Calculated properties

V_O–H complex near the a-HfO2/a-SiO2 interface, 2.0 Å deep in a-HfO2, measured from interface 1
functional: hybrid DFT (HSE06)
remark: one site in one model
net spin moment of the cell at charge +1: 0.00 μB
shortest bond length of the H atom, to Hf, charge state +1: 2.137 Å
q_IAO(H), charge state +1: -0.34 e

a Si dangling bond (backed by three C) with N in place of the Si near the interface of nitrided SiO2 on the polar faces of 4H-SiC, 0.7 Å into the 4H-SiC from interface 1, the Si face, (0001), of 4H-SiC against nitrided SiO2
functional: hybrid DFT (HSE06)
remark: one site in one model
net spin moment of the cell at charge +2: 0.00 μB
shortest bond length of the N atom, to C, charge state +2: 1.464 Å
q_IAO(N), charge state +2: 0.10 e

hydrogen interstitial (H_i) in the vicinity of the monolayer MoS2/a-Al2O3 interface, site 0.3 Å deep in the MoS2 monolayer from interface 2, bound to 1 O (charge +1) or to 1 S (charge -1)
functional: HSE06+D3(BJ)
remark: one site in one model
net spin moment of the cell at charge 0: 1 μB
shortest bond length of the H atom, to S, charge state 0: 1.378 Å
q_IAO(H), charge state 0: 0.13 e
maximum Hirshfeld spin moment on a single atom (Mo), charge state 0: 0.69 μB

oxygen at an interstitial site near the junction of monoclinic-phase ZrO2(001) and amorphous SiO2, 3.6 Å into the monoclinic ZrO2 from interface 1, bonded to 1 O + 3 Zr at charge +2, bonded to 3 Zr at charge -2
functional: hybrid DFT (HSE06)
remark: one site in one model; its depth differs with its charge
net spin moment of the cell at charge +2: 0.00 μB
shortest bond distance from the O atom, to a neighboring O, charge state +2: 1.442 Å
q_IAO(O), charge state +2: -0.40 e

interstitial H near the interface of HfO2/SiO2 on Si(001) (model 2), 0.6 Å into the Si from interface 4, the lower (001) face of Si against SiO2, bonded to 1 O at charge +1, bonded to 1 Hf + 1 Si at charge -1
functional: hybrid DFT (HSE06)
remark: one site in one model
net spin moment of the cell at charge 0: 1 μB
shortest bond length of the H atom, to Si, charge state 0: 1.568 Å
q_IAO(H), charge state 0: -0.08 e
maximum Hirshfeld spin moment on a single atom (Si), charge state 0: 0.18 μB

interstitial H near the interface of SiO2 on Si0.75Ge0.25(110) strained to Si, 0.4 Å into the amorphous SiO2 from interface 1, bonded to 1 Si at charge +1, bonded to 1 Si at charge -1
functional: hybrid DFT (HSE06)
remark: one site in one model; its rebonding leaves an atom further out short of a bond
net spin moment of the cell at charge -1: 0.00 μB
shortest bond length of the H atom, to Si, charge state -1: 1.506 Å
q_IAO(H), charge state -1: -0.15 e

Si vacancy with added 3 H near the interface of pseudomorphic Si0.5Ge0.5 on Si(001), Si side of interface 1, d = 3.4 Å
functional: hybrid DFT (HSE06)
remark: one site in one model
net spin moment of the cell at charge -1: 0.00 μB

interstitial O near the interface of orthorhombic Hf0.5Zr0.5O2(100) on amorphous SiO2, 4.8 Å into the amorphous SiO2 from interface 1, bonded to 2 Si at charge 0, bonded to 2 Si at charge -2
functional: hybrid DFT (HSE06)
remark: one site in one model; the defect moves or rebonds away from this site
net spin moment of the cell at charge 0: 0.00 μB
shortest bond length of the O atom, to Si, charge state 0: 1.596 Å
q_IAO(O), charge state 0: -0.90 e

an O dangling bond (backed by one Si) with Cl in place of the O near the interface of amorphous SiO2 on monolayer MoS2, 1.5 Å into the amorphous SiO2 from interface 1
functional: HSE06+D3(BJ)
remark: one site in one model
net spin moment of the cell at charge 0: 0.00 μB
shortest bond length of the Cl atom, to Si, charge state 0: 2.045 Å
q_IAO(Cl), charge state 0: -0.30 e

H interstitial near the Si2N2O–Si(001) interface, z = 4.5 Å into a-Si2N2O (z = 0 at interface 2), nearest bonded atoms 1 N at q = +1 and 1 N at q = -1
functional: hybrid DFT (HSE06)
remark: one site in one model; its depth differs with its charge
net spin moment of the cell at charge +1: 0.00 μB
shortest bond length of the H atom, to N, charge state +1: 1.011 Å
q_IAO(H), charge state +1: 0.32 e

O_i near the a-HfO2/a-In2O3 interface, z = 3.4 Å into a-HfO2 (z = 0 at interface 2), bonding neighbors: q = 0, 3 Hf + 1 O, and q = -2, 3 Hf
functional: hybrid DFT (HSE06)
remark: one site in one model
net spin moment of the cell at charge -1: 1 μB
shortest bond length of the O atom, to Hf, charge state -1: 2.098 Å
q_IAO(O), charge state -1: -0.59 e
maximum Hirshfeld spin moment on a single atom (O), charge state -1: 0.55 μB

missing As atom near the Al2O3/In0.5Ga0.5As(001) interface, As-terminated on the In0.5Ga0.5As side, 1.1 Å into the In0.5Ga0.5As from interface 1, the upper As-terminated (001) face of In0.5Ga0.5As against Al2O3, at a site bonded to 1 Al + 1 Ga + 1 In
functional: hybrid DFT (HSE06)
remark: one site in one model; a charge may be bound only by the small cell
net spin moment of the cell at charge 0: 1 μB
d_min(Ga-In) across the vacancy, q = 0: 2.98 Å
maximum Hirshfeld spin moment on a single atom (In), charge state 0: 0.15 μB

a regular Al atom (as a self-trapping site) near the interface of amorphous Al2O3 on amorphous InGaZn4O7, 2.2 Å into the amorphous Al2O3 from interface 2, at a site bonded to 4 O
functional: hybrid DFT (HSE06)
remark: one site in one model
net spin moment of the cell at charge 0: 0.00 μB

O vacancy near the interface of SiO2 on the polar faces of Al0.25Ga0.75N, a-SiO2, 3.6 Å from interface 1 on metal-polar Al0.25Ga0.75N(0001), site with 2 Si neighbours
functional: hybrid DFT (HSE06)
remark: one site in one model
net spin moment of the cell at charge 0: 0.00 μB
minimum silicon–silicon separation across the vacancy in the 0 charge state: 2.73 Å